- tetragonal P42/nmc Hf0.75Zr0.25O2 with Ti substituting 6.25% of the cations, fully relaxed Hf23Zr7Ti2O64 supercell, one special quasi-random structure: r2SCAN+rVV10 effective number of nearest neighbors of O 3.1, mean bond length around O 2.112 angstrom
- monoclinic P21/c HfO2 co-doped with Sc (6.25%) and V (6.25%) on the cation sublattice, fully relaxed Hf28Sc2V2O64 supercell, one special quasi-random structure: r2SCAN+rVV10 effective number of nearest neighbors of O 3.2, mean bond length around O 2.093 angstrom
- Sr,Nb-codoped polar orthorhombic HfO2 (Pca2₁) with 3.12% Sr and 6.25% Nb on the cation sites, fully relaxed Hf29Nb2SrO64 supercell, one special quasi-random structure: r2SCAN+rVV10 effective number of nearest neighbors of O 3.3, mean bond length around O 2.125 angstrom
- Sr-substituted Zn0.67Mg0.33O in the zinc blende structure, with a Sr cation site fraction of 16.7%, fully relaxed Zn24Mg16Sr8O48 supercell, one special quasi-random structure: r2SCAN+rVV10 effective number of nearest neighbors of O 3.6, mean bond length around O 1.995 angstrom